Simulation summary

[r²SCAN] reduced-density amorphous InGaZnO4 (ρ = 4.75 g cm⁻³), O atom (bonded to 2 In and 1 Zn at 1.87 to 2.10 Å), pristine structure from quench run 7 (remark: such values missed their lab check; a learned potential made the glass): electric quadrupole coupling constant C_Q of the O-17 nucleus = 4.69 MHz, asymmetry parameter η of the electric field gradient tensor = 0.83